Calculated properties

Compound	Symmetry	System	Theory	Average nearest-neighbor distance [Å]	Vertical distance between the film's topmost and bottommost nuclei [Å]	Minimum atomic pair distance r_min [Å]
(110)-oriented Cu4ScY5 surface	P4/mmm	7.3 Å thick	r2SCAN	2.932	4.959	2.813